[rev-vdW-DF2//r²SCAN+rVV10] amorphous MoO3 surface bearing 4.1 OH groups per square nanometer, a model of the native oxide on Mo metal, reaction MoCl5 → MoCl4* + Cl*, supercell area of 1.46 nm² (remark: not checked against measurements; one patch of a glass that a learned potential made): reaction energy before product desorption, relative to the separated reactants, with the surface annealed = -0.98 eV
[ωB97M-V//ωB97X-D3(BJ)] gas-phase ion-pair formation e⁻ + BH(NEt2) → B(NEt2)⁺ + H⁻ + e⁻ (remark: not checked against measurements): 0 K thermochemical limit for the reaction = 10.11 eV
[r2SCAN] RhSi (Pnma, No. 62), B interstitial defect (B_i), ground-state configuration, B adjacent to 4 Si and 5 Rh, for B2H6 reacting to give dissolved B and free H2 (remark: not checked against measurements): E_sol (no ZPE) = 1.54 eV, ZPE-corrected solution energy = 1.19 eV
[harmonic transition-state theory on rev-vdW-DF2] decomposition of ScCl2* to ScCl* and Cl* on the Sc/Si-terminated (010) surface of ScSi indexed with c < a < b (remark: this method missed its lab check on barriers; the program warned about an electronic state; no saddle was found on the path): lg(k_fwd/s⁻¹) at 200 °C = 3.4, lg(k_fwd/s⁻¹) at 300 °C = 5.2, lg(k_fwd/s⁻¹) at 400 °C = 6.4, common logarithm of the rate constant of the back reaction in s⁻¹ per site, at 300 °C and unit coverages = 12.1
[r²SCAN with HSE06 band edges] zinc blende Ge0.5Si0.5, B substituting for Si (B_Si), μi = μi(pure element) for every species (remark: not checked against measurements): formation energy (EF = Eg/2) = 0.74 eV, favoured charge state with the Fermi energy at the middle of the band gap = -1 e
[PBEsol] Ru3 adsorbed on single-layer 1T-SnS2, putative global minimum, unreacted with the surface (remark: the same calculation in r2SCAN+rVV10 missed its lab check; a much lower form may have been missed; rests on an intact structure that is metastable against reacting with the surface; its magnetic state differs between methods; the flat form isn't level): per-atom dissociation energy of the supported cluster into isolated adatoms = -0.62 eV, single-atom removal energy, referenced to an isolated adatom on the surface = 0.55 eV, energy per atom relative to the bulk metal = 2.22 eV, E_bind per atom, free-atom reference (positive = stable) = 5.55 eV
[DD-PBE0 on r²SCAN+rVV10 geometries] Ruddlesden–Popper (RP) compound Sr5Ti4O13, (001) film clamped to the lattice of SrMoO3, space group Cmc21 (remark: not checked against measurements): calculated band gap = 3.61 eV
[ωB97X-D3(BJ)] gaseous P(CF3)⁻, doublet, anion of: (trifluoromethyl)phosphorus: net Hirshfeld charge on the P atom = -0.58 e, Hirshfeld (stockholder) charge of the trifluoromethyl moiety = -0.42 e, Hirshfeld Nα − Nβ for the P atom = 0.89, Hirshfeld ρ_spin(CF3) = 0.11
[r²SCAN+rVV10 + harmonic transition-state theory on rescaled r²SCAN geometries and vibrations] Ta (Im-3m, No. 229), Cl_i diffusion, at 1 bar Cl2, assuming a dilute solution and no compound formation (remark: not checked against measurements): log10 permeability in atoms/(m·s) at 100 °C = -15.5, log10 permeability in atoms/(m·s) at 400 °C = -0.8, log10 permeability in atoms/(m·s) at 800 °C = 6.0
[PBEsol ΔSCF on r²SCAN+rVV10 geometries] OH-terminated amorphous SiO2 (4.1 OH nm⁻²), N atom (in C11H24N3Zr; bonded to H, 2 C and Zr; donating an H bond to O) of reacted ZrCp(NMe2)3 (turned into C11H24N3Zr (with H from the slab, on O)), θ = 0.69 nm⁻² (remark: not checked against measurements; one small patch, and a learned potential made the glass; the surface is metastable, as it has a lower form; other products may be lower): ΔEB(N 1s) vs. gas-phase CpZr[N(CH3)2]3 (N bonded to 2 C and Zr) = 1.70 eV
[r²SCAN+rVV10] tetragonal polymorph of Hf0.5Zr0.5O2 (P42/nmc) with cerium replacing 9.38% of the host cations, zero stress, one Zr15Hf14Ce3O64 special quasirandom structure (SQS) (remark: not checked against measurements): BH = 196 GPa, Hill shear modulus, GH = 71 GPa
[r²SCAN+rVV10] Cu(100)-supported Pt2 cluster, putative global minimum, unreacted with the surface (remark: this method missed its lab check): per-atom dissociation energy of the supported cluster into isolated adatoms = 0.11 eV, single-atom removal energy, referenced to an isolated adatom on the surface = 0.23 eV, energy per atom relative to the bulk metal = 0.59 eV, E_bind per atom, free-atom reference (positive = stable) = 5.52 eV
[r2SCAN] ScCu2Si2 (I4/mmm, No. 139), r2SCAN-optimized geometry: ρλ along the a axis at constant λ = 18.3 ×10⁻¹⁶ Ω m², ρλ along the c axis at constant λ = 18.5 ×10⁻¹⁶ Ω m², ρλ product (constant mean free path, from the direction-averaged conductivity) = 18.4 ×10⁻¹⁶ Ω m²
[r²SCAN with HSE06 band edges] sellaite (MgF2), Si interstitial defect (Si_i) (remark: a lower state may be missing; the host's gap may be too narrow): (0/+1) donor level above the valence band = 6.96 eV, donor ionization energy (0/+1) = 2.50 eV, acceptor ionization energy (-1/0) = 7.90 eV, (-1/0) acceptor level below the conduction band = 1.57 eV, (-2/-1) double acceptor level above the valence band = 8.93 eV, (-2/-1) double acceptor level below the conduction band = 0.53 eV
[HSE06 on r²SCAN geometries] amorphous In-Ga-Zn-O (In:Ga:Zn = 2:1:2), Zn atom (bonded to 4 O; 3.14 Å from the defect) at an O vacancy holding one H (charge +1; as H on metal; the missing O was bonded to 2 In, 1 Ga and 1 Zn; nearest metals Zn at 1.9 Å, In at 2.2 Å, Ga at 2.4 Å, In at 2.6 Å and Zn at 3.1 Å) (remark: such values missed their lab check; a learned potential made the glass): QCC C_Q for Zn-67 = 19.0 MHz
[HSE06 on r²SCAN geometries] amorphous In-Ga-Zn-O (In:Ga:Zn = 1:2:1), O atom (neighbours Ga at 1.83 Å (which has 3 O), Zn at 1.88 Å (4 O), In at 2.08 Å (5 O); 3.28 Å from the defect) at an O vacancy (charge +1; the missing O was bonded to 2 Ga and 1 Zn; nearest metals Zn at 1.8 Å, Ga at 1.9 Å, Ga at 2.3 Å, Ga at 2.9 Å and Ga at 3.6 Å) (remark: a learned potential made the glass; this form is never the stable one in HSE06): atomic s spin population ρs in the PAW sphere = 0.007 electrons, atomic p spin population (PAW sphere) = 0.041 electrons
[r²SCAN+rVV10 with HSE06 band edges + a hydrogenic model with r²SCAN's band mass] ordered In0.75Al0.25As (P-43m, No. 215), Zr substituting for In (Zr_In), ordered alloy (remark: spin-orbit coupling matters here, and is left out; less sure for a partly filled d or f shell; this method missed its lab check): (0/+1) donor level above the valence band = 1.03 eV, donor ionization energy (0/+1) = 0.00 eV
[HSE06] indium atom replacing tungsten in a free-standing 2H-WSe2 monolayer (remark: such sites, shapes and spins missed their lab check): total magnetic moment (spin only) in charge state -2 = 1 μ_B, minimum In–Se distance for defect charge -2 = 2.63 Å, q_Bader(In), charge state -2 = 1.25 e
[r2SCAN] amorphous In-Ga-Zn-O (In:Ga:Zn = 10:1:1), O atom (bonded to 3 In and 1 Ga; 3.48 Å from the defect) at an O vacancy (charge 0; the missing O was bonded to 3 In; nearest metals In at 1.9 Å, In at 2.0 Å, In at 2.3 Å, In at 3.5 Å and In at 3.8 Å) (remark: such values missed their lab check; a learned potential made the glass; it may ionize in a larger cell; the sign means little, as η is near 1): ¹⁷O NMR quadrupolar coupling parameter C_Q = -1.80 MHz, quadrupolar asymmetry parameter ηQ = 0.93
[r²SCAN on r²SCAN+rVV10 geometries] clean W(110), C atom (in C2H4O; bonded to O and C, and to 3 W of the surface) of reacted acetic acid (split into C2H4O (on W) and O (on W)), θ = 0.88 nm⁻² (remark: other products may be lower): ground-state q_Bader(C) = -0.26 e, Bader charge on core-ionised C, counting the hole's positive charge = -0.79 e, Bader electrons gained by the adsorbate upon core-hole creation (overestimates the charge transfer) = 0.90
[ωB97M-V//ωB97X-D3(BJ)] gaseous ClO3⁺, cation of: chlorine trioxide: spin multiplicity of the lowest electronic state = 1
[TASK on r²SCAN geometries] ZnSe (F-43m, No. 216), intrinsic SF on (111), 3% tensile strain normal to the plane, including the work done against the constant normal stress, periodic repeat of 47 Å (remark: not checked against measurements; a shift away from the gap comes only from the repetition): calculated bandgap narrowing = -0.004 eV, valence-band offset relative to the perfect crystal (positive when the edge is higher) = 0.004 eV, conduction band offset relative to the perfect crystal (positive upward) = 0.008 eV
[ωB97M-V//PBE0-D3(BJ)] gas-phase reaction Rh(hfac)3 + H2 → RhH(hfac)2 + Hhfac, hfac: hexafluoroacetylacetonato (remark: not checked against measurements; oxidative addition wasn't searched): enthalpy of activation at 298 K (one step, relative to separated reactants) = 149.4 kJ mol⁻¹, single-step Gibbs energy of the transition state relative to separated reactants at 298 K and 1 bar = 175 kJ mol⁻¹, single-step Gibbs energy of the transition state relative to separated reactants at 500 K and 1 bar = 194 kJ mol⁻¹, single-step Gibbs energy of the transition state relative to separated reactants at 700 K and 1 bar = 213 kJ mol⁻¹
[r²SCAN+rVV10] hydrogenated amorphous SiC with 42 atomic percent hydrogen (simulated as Si40C44H60), reaction Si-Si + H2 → Si-H + H-Si of one molecule with one Si-Si bond, at one 2.4 Å bond picked for a low transition state, with the attacked Si bonded to 3 C and 1 Si, and the leaving Si to 3 C and 1 Si at angles of 96°, 101° and 118° to the bond, with the molecule beside it, before it reacts (remark: the glass is a bond-switching model): partial charge of the attacked silicon from Bader analysis = 2.07 e, net atomic charge of the leaving Si from Bader analysis = 2.01 e, net atomic charge of the molecule's attacking H from Bader analysis = 0.00 e, Bader charge on the transferred H atom = 0.00 e
[r²SCAN ΔSCF on r²SCAN+rVV10 geometries] (2×2)-O_hcp/Ru(0001) at θ_O = 0.25, O atom (bonded to H and C, and to Ru of the surface; donating an H bond to O) of intact adsorbed BuOH, θ = 0.99 nm⁻² (remark: not checked against measurements): core-level O 1s binding-energy shift (relative to O bonded to H and C in gaseous BuOH, after adding the adsorbate-free surface's work function) = -0.56 eV, initial-state part of the O 1s shift (relative to O bonded to H and C in gaseous BuOH, after adding the adsorbate-free surface's work function) = 2.40 eV, final-state (screening) part of the O 1s shift (relative to O bonded to H and C in gaseous BuOH, after adding the adsorbate-free surface's work function) = -2.96 eV
[r²SCAN+rVV10//rev-vdW-DF2] dissociation of adsorbed CH3C(CH3)NCHC into CH3C(CH2)NCHC* and H* on Si-terminated NiSi2(111) (remark: the same calculation in rev-vdW-DF2 missed its lab check): ETS − EIS, with the adsorbed reactant as initial state = 0.56 eV
[PBEsol on r²SCAN+rVV10 geometries] Sc in place of Hf paired with a vacancy of O at the 180° domain wall on (010) in polar orthorhombic (Pca21) Hf0.5Zr0.5O2, with the tetragonal pattern reversed and the polar layers in register, which is locally Pbca, cations ordered in planes that alternate along c, charge +1, defect at (0, 0, 0) and (0.25, -0.25, 0.25) of the non-polar parent's cell, 3-fold O site, one defect per 53 Å² of wall, wall moving with oxygen crossing the cation plane (remark: not checked against measurements): total barrier to moving the same area of domain wall with no defect present = 0.729 eV
[HSE06] interstitial O2 in amorphous In-Zn-O (In:Zn = 5:1), next to a void, where at charge 0 it settles as molecular O2 in the triplet state, one O lacking metal bonds and the other forming a 2.46 Å bond to In (remark: a learned potential made the glass; not checked against measurements, and a related check on crystals missed; one site in one model): effective correlation energy U_eff = 0.58 eV
[B2GP-PLYP-D3(BJ)//ωB97X-D3(BJ)] gas-phase dissociative electron attachment e⁻ + PtMe → Pt⁻ + CH3 (remark: not checked against measurements): 0 K thermochemical limit for the reaction = 1.01 eV
[r²SCAN+rVV10] 180° domain wall on the (100) plane of Pca2_1 ZrO2, with the tetragonal pattern reversed and the polar layers in register, at -3% biaxial strain across the polar axis: ⟨d(Zr)⟩ in the domain interior = 2.135 Å, ⟨d(Zr)⟩ at the DW = 2.145 Å, Zr mean bond length (moving domain wall, transition state) = 2.146 Å
[ωB97M-V//ωB97X-D3(BJ)] gaseous Cu(NH2)(acac)⁻, anion of: (acetylacetonato)(amido)copper: spin multiplicity of the lowest electronic state = 1
[PBEsol ΔSCF on r²SCAN geometries] W(001)/o-Hf0.5Zr0.5O2/W(001) capacitor, W atom (bonded to 1 O at 2.04 Å and 8 W at 2.60 to 3.27 Å; in the electrode's outer plane that the polarization points towards) in a stack (remark: atoms' shifts narrowly missed their lab check; one small model of the interface): W 4f7/2 CEBE (zero at EF, scale calibrated to one measured line) = 31.28 eV, shift in W 4f binding energy from its average over the electrode's interior tungsten atoms = 0.24 eV, initial-state shift ΔEB of the W 4f level relative to its mean in the interior of the electrode = 0.46 eV, total minus initial-state W 4f core-level shift, both referenced to the mean line inside the electrode = -0.22 eV